When a Zn atom (bonded to 4 O at 1.94 to 2.24 Å) in amorphous In-Ga-Zn oxide (In:Ga:Zn = 5:1:3) (defect-free, quenched sample 4) is calculated with LAK on r2SCAN geometries (remark: such values missed their lab check; a learned potential made the glass), the ⁶⁷Zn NMR quadrupolar coupling parameter C_Q is 25.7 MHz. When the gas-phase reaction Cu(NEtMe) → Cu(NHMe) + C2H4 is calculated with ωB97M(2)//PBE0-D3(BJ) (remark: not checked against measurements; the program warned about an electronic state), the ΔH‡ (298 K), one step is 230.4 kJ mol⁻¹. When the entrance-channel complex of the protolysis TiF4(g) + CH3CH(CH3)OH(g) → Ti(CH3CH(CH3)O)F3(g) + HF(g) (in the singlet electronic state) is calculated with ωB97M-V//ωB97X-D3(BJ) (remark: not checked against measurements), the enthalpy minus the summed enthalpies of the isolated reactants, all at 298 K is -64.4 kJ mol⁻¹. When an ordered monolayer of the sulfonic acid C8H18O3S (R-SO3H → RSO3* + H*, R = octyl, H* on a surface anion) on bare monoclinic HfO2(-111) (4.58 molecules per nm², 2 per cell) is calculated with rev-vdW-DF2 (remark: this kind of calculation missed its lab check; such changes were mostly too negative), the work function change upon coating (vacuum level shift, no band bending) is -0.69 eV. We ran PBE0-D3(BJ)//ωB97X-D3(BJ) on the gas-phase dissociative electron attachment e⁻ + ZnMe(OH) → Zn(OH)⁻ + CH3 (remark: not checked against measurements) and found that its thermochemical threshold Eth(0 K) is 1.66 eV. When polar orthorhombic Pca2₁ ZrO2 with an O vacancy at the 180° domain wall on (100) (with the tetragonal pattern reversed and the polar layers in register, charge 0, defect at (0.25, 0.75, 0.25) of the non-polar parent's cell, 3-fold O site, one defect per 51 Å² of wall) is calculated with PBEsol on r2SCAN+rVV10 geometries (remark: not checked against measurements; the wall slides freely from some places), the binding energy between defect and domain wall, Eb > 0 for attraction is 0.341 eV. When Co on Ge's site in diamond-cubic Ge [Fd-3m] (net spin 2 μB at charge -1 and 3 μB at charge -2) is calculated with HSE06 (remark: this level is far from its measurements; from an extrapolated curve; such barriers missed their lab check, and real ones can be far lower), the classical barrier for hole capture at charge state -2 (configuration-coordinate diagram) is 0.75 eV. When surface-bound CO2 on aluminum-terminated RuAl(100) is calculated with detailed balance with unit sticking on rev-vdW-DF2 (remark: this method missed its lab check on binding energies), the desorption rate constant at 200 °C, log10(k/s⁻¹) is -0.8, the desorption rate constant at 300 °C, log10(k/s⁻¹) is 2.3 and the desorption rate constant at 400 °C, log10(k/s⁻¹) is 4.4. We ran PBE0-D3(BJ)//ωB97X-D3(BJ) on the gas-phase dissociative ionization e⁻ + GaMe2(OH) → GaMe(OH)⁺ + CH3 + 2 e⁻ (remark: not checked against measurements) and found that its thermochemical threshold Eth(0 K) is 9.80 eV. We ran r2SCAN+rVV10 on one Ca atom on free-standing monolayer 1H-MoS2 with a vacancy of one Mo and three of its S neighbours (cut from the upper face) (at the transition state for passing through) and found that its h above the central plane of the sheet is -0.37 Å, its Bader effective charge of Ca, positive for electron loss is 1.39 e, its Hirshfeld spin moment of Ca is 0.00 Bohr magnetons, its spin moment of the whole cell (N↑ − N↓) is 0 Bohr magnetons, its shortest Ca–S distance d_min is 2.59 Å and its shortest Ca–Mo distance d_min is 3.18 Å. When the reaction between adsorbed cyclopentadienyl and an adsorbed oxygen atom on nickel (111) giving cyclo[CCHCHCHCH] and OH (both adsorbed) is calculated with rev-vdW-DF2 (remark: this method missed its lab check), the barrier height from the separately adsorbed reactants is 1.54 eV. We ran r2SCAN on a Ga atom (neighbours O at 1.90, 1.94, 1.95, 1.97, 1.99 and 2.21 Å; nearest metal Ga at 2.94 Å; 4.88 Å from the defect) at an O vacancy (charge +1; the missing O was bonded to 3 Ga; nearest metals Ga at 1.9 Å, Ga at 2.0 Å, Ga at 2.2 Å, Ga at 3.1 Å and Ga at 3.3 Å) in am-Ga2O3 (remark: not checked against measurements; a learned potential made the glass; this method's Ga and In couplings were 30 to 70% too small in two measured radicals; the isotropic part lacks core polarization; this form is never the stable one in HSE06) and found that its ⁶⁹Ga isotropic hyperfine coupling constant is 55.6 MHz, its ⁶⁹Ga hyperfine tensor principal component with the smallest absolute value is 53.7 MHz, its principal ⁶⁹Ga HFCC (middle in magnitude) is 54.0 MHz and its largest-magnitude principal value of the ⁶⁹Ga hyperfine tensor is 59.1 MHz.